DFT results

α-Al2O3 (R-3c, rhombohedral), Cr-for-Al substitution, net spin 4 μB at charge -1 and 5 μB at charge -2 by DFT (r2SCAN) (remark: from an extrapolated curve; such values missed their lab check) -> E_rel (q = -2, from the q = -1 geometry) 1.65 eV, dimensionless Huang–Rhys coupling constant S for the defect relaxing in charge state -2 from its charge -1 geometry 46
O-site N in amorphous Ga-Zn mixed oxide ([Ga]:[Zn] = 1:2), at an O site originally bonded to Zn at 1.90 Å, Zn at 1.92 Å, Zn at 1.95 Å, Zn at 2.04 Å by hybrid DFT (HSE06) (remark: a learned potential made the glass; not checked against measurements, and a related check on crystals missed; one site in one model) -> trap level E_t − E_v (+/-) 1.55 eV
SiO2(101) (α-cristobalite, single SiOH: 4.9 nm⁻²), Si atom (in Cl4Si2; bonded to Cl and Si, and to O of the surface) of the adsorbed product of the step O-Si(SiCl3)Cl2* + H → O-Si(SiCl3)Cl* + HCl (earlier: Si2Cl6 binds at O-H and loses Cl as HCl; SiCl3 = trichlorosilyl), coverage 0.61 per nm² by PBEsol ΔSCF on r2SCAN+rVV10 geometries (remark: not checked against measurements; the product may have lower forms) -> ΔE_B(Si 2p3/2) relative to Si coordinated by 3 Cl and one Si in Si2Cl6 gas -1.42 eV
O interstitial at the asymmetric Σ27 (1 -4 1)/(-11 -4 5) grain boundary in fcc Cu (35.4° misorientation), site ranked 3 of 91 from the most stable by a learned potential, 1.23 solute atoms per nm² by r2SCAN + Landauer transport (remark: this method missed its lab check on pure metals' clean boundaries) -> ΔRA relative to the clean boundary 0.154 fΩ m², area-normalized resistance 0.321 fΩ m², mean electron reflectance 26.6 %, area-normalised Landauer conductance, G/A 0.8297 ×10¹⁵ S/m²
monoclinic HfO2, Sc-for-Hf substitution, charge -1, no free-carrier scattering, 1e20 defects/cm³, averaged over directions by HSE06 (partly with r2SCAN force constants) + T-matrix and Boltzmann transport (remark: the same calculation in r2SCAN missed its lab check on dopants that give free carriers; the defect's scattering is probably a little low; the host's anharmonic force constants fit less well than usual) -> phonon thermal conductivity at 200 K 19.3 W/mK, phonon thermal conductivity at 400 K 9.08 W/mK, phonon thermal conductivity at 600 K 6.15 W/mK
In_5 on 2D hexagonal BN (monolayer), lowest flat-lying form by r2SCAN+rVV10 -> shortest intracluster In–In distance 2.79 Å, distance to the nearest surface N atom 3.46 Å, sum of the Bader charges of the cluster atoms 0.13 e, Hirshfeld-partitioned net spin moment on the supported cluster 1.0 Bohr magnetons, cluster adhesion energy referenced to the unrelaxed gas-phase cluster in its supported shape (positive means bound) 0.77 eV
gas-phase dissociative ionization e⁻ + WCp(CO)2 → W(CO)2 + Cp⁺ + 2 e⁻ by r2SCAN-D4//ωB97X-D3(BJ) (remark: not checked against measurements; a ground state's spin is unsure) -> thermochemical threshold E_th(0 K) 12.83 eV
wurtzite AlN with Ti on 4.17% of the cation sites and C on 4.17% of the anion sites, stress-free, one quasi-random Al46Ti2C2N46 cell, single domain by DFT (PBEsol) (remark: the same calculation in r2SCAN+rVV10 missed its lab check) -> piezoelectric charge constant d33 6.7 pm/V, piezoelectric charge constant d31 -2.7 pm/V, piezoelectric charge constant d15 -2.8 pm/V, clamped-film piezoelectric coefficient d33,f along c 4.96 pm/V
gaseous Ni(O2CH), name: (formato)nickel by PBE0-D3(BJ)//ωB97X-D3(BJ) (remark: not checked against measurements; the double hybrid and the other functionals disagree) -> EA (vertical) 0.89 eV
Cl substituting for Ir at the coincidence interface of IrAl(110) with Ta-terminated WC-type TaN(0001), one solute atom per 1.14 nm², matched at 9:16 surface cells, rotated by 5.9°, TaN strained by -0.4% and -4.2% by RPBE (remark: the same calculation in r2SCAN missed its lab check; an idealized interface, with no sites tried inside the TaN; the conductor would break within itself first) -> Rice-Wang change in work of separation per solute atom, solute on the IrAl fracture surface (negative if embrittling) -3.23 eV
Al substituting for Ru at the Σ3 (111)[1-10] symmetric tilt grain boundary in CsCl-type RuAl, substituting for Ru 1.2 Å from the boundary plane, one antisite atom per 0.62 nm² by DFT (r2SCAN) (remark: not checked against measurements) -> impurity segregation energy with respect to a substitutional lattice site in bulk RuAl (negative if bound) -0.53 eV
free pair of neutral nickel and thallium atoms, lowest electronic state found, relative to the separate atoms by scalar-relativistic CCSD(T) (remark: not checked against measurements; lacks spin-orbit coupling, which matters here) -> pair potential V(r) at r = 1 Å 186.8 eV, pair potential V(r) at r = 1.1 Å 119.9 eV, pair potential V(r) at r = 1.2 Å 76.94 eV, pair potential V(r) at r = 1.3 Å 49.05 eV, pair potential V(r) at r = 1.4 Å 31.18 eV, pair potential V(r) at r = 1.6 Å 11.71 eV
reaction ZrI4* + SiCl3* → ZrI3* + SiCl3I* on Si-terminated ZrSi2(021) (axes c < a < b) by harmonic transition-state theory on rev-vdW-DF2 (remark: this method missed its lab check on barriers; close to its periodic image, so may depend on the cell's size; a lower minimum than the products' lies just after the saddle) -> log10 of the site-normalized backward rate constant in s⁻¹ at unit coverages, 300 °C 12.8
S substituting for Si at the coincidence interface of C54 TiSi2(001) with Ta-terminated WC-type TaN(0001), one solute atom per 1.38 nm², matched at 7:19 surface cells, rotated by 4.2°, TaN strained by -1.2% and -1.8%, with a the shortest axis and c the longest by DFT (PBEsol) (remark: not checked against measurements; an idealized interface, with no sites tried inside the TaN) -> segregation energy at the most stable site, relative to a substitutional site in bulk TiSi2 (negative = favorable segregation) -1.19 eV
the gas-phase dissociation Ru(OH)4⁻ → Ru(OH)3⁻ + OH by ωB97M-V//ωB97X-D3(BJ) (remark: not checked against measurements; a ground state's spin is unsure) -> E_diss at 0 K 4.00 eV
thermal ALD of Mo on Mo(321) from MoCp(CO)2(NO), then O3, then H2, doses: 10 Pa for 2 s then 100 Pa for 10 s then 100 Pa for 10 s, with 5 s purges by a mean-field microkinetic model on optB88-vdW//rev-vdW-DF2 (worse than guessing on published processes) (remark: this model missed its lab check; every site acts as a step edge in the model; the model has no sink for the precursor's carbon, so any that stays limits growth; saturation is unsure, as dense layers rebuild the surface; self-limited growth, with solid MoO2 favoured) -> net Mo deposition per ALD cycle at 300 °C 4.8 atoms/nm²